Computed values

With r2SCAN+U, we obtain for manganese fluoride (MnF2) in P42/nmc, tetragonal a magnetic moment of 0.00 Bohr magnetons per atom.

With r2SCAN+U, we obtain for Fe2Sr3GeO9 in P-3m1, trigonal a magnetic moment of 0.56 Bohr magnetons per atom.

Calculations on tantalum vanadium oxide (TaVO4) in C2/m, monoclinic with r2SCAN+U yield a magnetic moment of 0.00 Bohr magnetons per atom.

With r2SCAN, we obtain for lanthanum silicide (La3Si) in Pnma, orthorhombic a magnetic moment of 0.00 Bohr magnetons per atom.

Calculations on gamma-CuTi-type AgTi with r2SCAN yield a magnetic moment of 0.00 Bohr magnetons per atom.

Calculations on barium chromium hydride (BaCr2H6) in Cmmm, orthorhombic with r2SCAN yield a magnetic moment of 0.00 Bohr magnetons per atom.

With r2SCAN, we obtain for the Sc-Zr-Au compound ScZrAu2 in P4/mmm, tetragonal a magnetic moment of 0.20 Bohr magnetons per atom.

Calculations on potassium mercury plutonium oxide (K2HgPu3O12) in P-1, triclinic with r2SCAN+U yield a magnetic moment of 0.11 Bohr magnetons per atom.

Calculations on LiCrUS4 in Imma with r2SCAN yield a magnetic moment of 0.71 Bohr magnetons per atom.

With r2SCAN+U, we obtain for barium cobalt iridium oxide (Ba2CoIr3O12) in C2/m, monoclinic a magnetic moment of 0.05 Bohr magnetons per atom.

With r2SCAN, we obtain for the La-Sn compound La5Sn3 in P63/mcm, hexagonal a magnetic moment of 0.36 Bohr magnetons per atom.

With r2SCAN, we obtain for EuLiAs2O7 in P1, triclinic a magnetic moment of 0.55 Bohr magnetons per atom.